DFT results

hybrid DFT (HSE06) gives the (110) surface of TaMn2Ge (Fm-3m) (10.4 Å film) a WF of 4.41 eV.
BLYP gives a neutral missing Ir atom (v(Ir)) (13-fold site) in Ir3Ge (I4/mcm) (supercell size: 32 atoms) an average DOS within approximately ±0.4 eV of the Fermi level of 0.737 states/eV per atom.
DFT-PBEsol predicts that a substitutional Nb impurity at the Hf site (Nb(Hf)) (13-fold site) in PdHf4 (I4/mmm) (site fraction 1/20) has an average DOS within approximately ±0.4 eV of the Fermi level of 1.007 states/eV per atom.
MACE-MPA-0 (machine-learned potential) predicts that the (10-10) SnZnYb surface (P63mc) (t_film = 4.0 Å) has an E_surf of 0.97 J m-2.